| Compound | Space group | System | Theory | Remark | Result |
|---|---|---|---|---|---|
| MoSi$_2$O$_6$ (110) | C2/c | - | r2SCAN+U | - | H$_2$O adsorption energy at a metal or metalloid cation site -1.36 eV; NH$_3$ adsorption energy at a metal or metalloid cation site -1.37 eV; ΔΔE_ads(H$_2$O − NH$_3$) at a metal/metalloid ion site 0.01 eV |
| NiCrO$_7$Se (001) | P2$_1$ | on: cation | r2SCAN+U | - | H$_2$O adsorption energy at a metal or metalloid cation site -0.98 eV; NH$_3$ adsorption energy at a metal or metalloid cation site -1.43 eV; ΔΔE_ads(H$_2$O − NH$_3$) at a metal/metalloid ion site 0.45 eV |
| gallium molybdate (011) | P2/c | - | r2SCAN+U | - | H$_2$O adsorption energy at a metal or metalloid cation site -1.07 eV; NH$_3$ adsorption energy at a metal or metalloid cation site -1.46 eV; ΔΔE_ads(H$_2$O − NH$_3$) at a metal/metalloid ion site 0.39 eV |
| Ce7Y2Pt2Pa2O24 | Immm | (123) surface | DFT-r2SCAN | with the H2O split | H$_2$O adsorption energy at a metal or metalloid cation site -1.87 eV; ΔΔE_ads(H$_2$O − NH$_3$) at a metal/metalloid ion site 0.51 eV |
| Ti$_{15}$PtO$_{32}$ (100) | I$\bar{4}$m2 | on: cation | r2SCAN+U | - | H$_2$O adsorption energy at a metal or metalloid cation site -1.26 eV; NH$_3$ adsorption energy at a metal or metalloid cation site -2.13 eV; ΔΔE_ads(H$_2$O − NH$_3$) at a metal/metalloid ion site 0.87 eV |
| CrTiB$_2$O$_6$ (100) | R$\bar{3}$ | on: cation | r2SCAN+U | - | H$_2$O adsorption energy at a metal or metalloid cation site -0.76 eV; NH$_3$ adsorption energy at a metal or metalloid cation site -1.27 eV; ΔΔE_ads(H$_2$O − NH$_3$) at a metal/metalloid ion site 0.51 eV |
| spinel magnesium cobaltite (100) | - | on: cation | r2SCAN+U | - | H$_2$O adsorption energy at a metal or metalloid cation site -0.95 eV; NH$_3$ adsorption energy at a metal or metalloid cation site -1.22 eV; ΔΔE_ads(H$_2$O − NH$_3$) at a metal/metalloid ion site 0.28 eV |
| ilmenite-type VCuO$_3$ (0001) | R$\bar{3}$ | on: cation | r2SCAN+U | - | H$_2$O adsorption energy at a metal or metalloid cation site -0.67 eV; NH$_3$ adsorption energy at a metal or metalloid cation site -1.01 eV; ΔΔE_ads(H$_2$O − NH$_3$) at a metal/metalloid ion site 0.33 eV |
| Rh$_2$Ni$_{12}$O$_{15}$ (10$\bar{2}$) | C2/m | on: cation | r2SCAN+U | - | H$_2$O adsorption energy at a metal or metalloid cation site -1.05 eV; NH$_3$ adsorption energy at a metal or metalloid cation site -1.60 eV; ΔΔE_ads(H$_2$O − NH$_3$) at a metal/metalloid ion site 0.54 eV |
| CoGa$_3$B$_4$O$_{12}$ (01$\bar{1}$8) | R$\bar{3}$ | on: cation | DFT-r2SCAN | - | H$_2$O adsorption energy at a metal or metalloid cation site -1.63 eV; NH$_3$ adsorption energy at a metal or metalloid cation site -2.20 eV; ΔΔE_ads(H$_2$O − NH$_3$) at a metal/metalloid ion site 0.58 eV |
| iron(III) tantalate (110) | I4$_1$md | on: cation | r2SCAN+U | - | H$_2$O adsorption energy at a metal or metalloid cation site -1.57 eV; NH$_3$ adsorption energy at a metal or metalloid cation site -1.62 eV; ΔΔE_ads(H$_2$O − NH$_3$) at a metal/metalloid ion site 0.05 eV |
| CaGe$_2$O$_5$ (110) | P$\bar{1}$ | - | DFT-r2SCAN | - | H$_2$O adsorption energy at a metal or metalloid cation site -0.89 eV; NH$_3$ adsorption energy at a metal or metalloid cation site -0.92 eV; ΔΔE_ads(H$_2$O − NH$_3$) at a metal/metalloid ion site 0.02 eV |
| ErP5O14 | Pnma | (001) surface | DFT-r2SCAN | - | H$_2$O adsorption energy at a metal or metalloid cation site -1.24 eV; NH$_3$ adsorption energy at a metal or metalloid cation site -1.48 eV; ΔΔE_ads(H$_2$O − NH$_3$) at a metal/metalloid ion site 0.23 eV |
| nickel dichromate (100) | P$\bar{1}$ | - | r2SCAN+U | - | H$_2$O adsorption energy at a metal or metalloid cation site -0.98 eV; NH$_3$ adsorption energy at a metal or metalloid cation site -1.38 eV; ΔΔE_ads(H$_2$O − NH$_3$) at a metal/metalloid ion site 0.40 eV |
| MgFeGe2O6 | C2/c | (110) surface | r2SCAN+U | with the H2O split | H$_2$O adsorption energy at a metal or metalloid cation site -1.16 eV; ΔΔE_ads(CO − H$_2$O) at a metal/metalloid ion site 0.54 eV |
| ramsdellite MnO2 | Pnma | (100) surface, on: cation | r2SCAN+U | - | H$_2$O adsorption energy at a metal or metalloid cation site -1.13 eV; NH$_3$ adsorption energy at a metal or metalloid cation site -1.51 eV; ΔΔE_ads(H$_2$O − NH$_3$) at a metal/metalloid ion site 0.38 eV |
| Fe$_7$ZnSi$_4$O$_{16}$ (010) | Pc | on: cation | r2SCAN+U | - | H$_2$O adsorption energy at a metal or metalloid cation site -0.98 eV; NH$_3$ adsorption energy at a metal or metalloid cation site -1.34 eV; ΔΔE_ads(H$_2$O − NH$_3$) at a metal/metalloid ion site 0.36 eV |
| niobium pentoxide (001) | P4$_1$2$_1$2 | on: cation | DFT-r2SCAN | with the H2O split | H$_2$O adsorption energy at a metal or metalloid cation site -1.10 eV; ΔΔE_ads(H$_2$O − NH$_3$) at a metal/metalloid ion site 0.02 eV |
| NiAs$_2$O$_6$ (10$\bar{1}$2) | P$\bar{3}$1m | on: cation, u: Ni 0 | r2SCAN+U with 0 eV on Ni | - | H$_2$O adsorption energy at a metal or metalloid cation site -1.26 eV; NH$_3$ adsorption energy at a metal or metalloid cation site -1.64 eV; ΔΔE_ads(H$_2$O − NH$_3$) at a metal/metalloid ion site 0.38 eV |
| Ir$_2$Ni$_{13}$O$_{16}$ (10$\bar{1}$4) | R$\bar{3}$m | on: cation | r2SCAN+U | - | H$_2$O adsorption energy at a metal or metalloid cation site -1.08 eV; NH$_3$ adsorption energy at a metal or metalloid cation site -1.67 eV; ΔΔE_ads(H$_2$O − NH$_3$) at a metal/metalloid ion site 0.58 eV |
| titanium(III) oxide (103) | Immm | on: cation | r2SCAN+U | with the H2O split | H$_2$O adsorption energy at a metal or metalloid cation site -0.96 eV; ΔΔE_ads(CO − H$_2$O) at a metal/metalloid ion site 0.03 eV |
| SnAl$_8$O$_{14}$ (100) | C2/m | on: cation | DFT-r2SCAN | - | H$_2$O adsorption energy at a metal or metalloid cation site -0.81 eV; NH$_3$ adsorption energy at a metal or metalloid cation site -1.04 eV; ΔΔE_ads(H$_2$O − NH$_3$) at a metal/metalloid ion site 0.23 eV |
| MgCoGaO4 | Imma | (001) surface | DFT-r2SCAN | with the H2O split | H$_2$O adsorption energy at a metal or metalloid cation site -1.58 eV; ΔΔE_ads(CO − H$_2$O) at a metal/metalloid ion site 0.15 eV |
| IrGa$_3$O$_6$ (100) | P2$_1$/m | on: cation | DFT-r2SCAN | - | H$_2$O adsorption energy at a metal or metalloid cation site -1.42 eV; NH$_3$ adsorption energy at a metal or metalloid cation site -2.14 eV; ΔΔE_ads(H$_2$O − NH$_3$) at a metal/metalloid ion site 0.71 eV |